Task: estimate the optB88-vdW//r²SCAN+rVV10 result for the reaction Ru(tmm)(CO)3 → Ru(tmm)(CO)2* + CO (Ru(tmm)(CO)3 = tricarbonyl(trimethylenemethane)ruthenium) at a full inhibitor layer of (dimethylamino)trimethylsilane (bound by SiMe3(NMe2) + H* → SiC3H9* + C2H7N; 2.7 per nm²) on amorphous MoO3 with 4.1 OH per nm² (a model of molybdenum's native oxide) (1.46 nm² cell) (remark: not checked against measurements; one patch of a glass that a learned potential made).
Answer: ΔE_TS, inhibited minus uninhibited surface, each at its best site 0.80 eV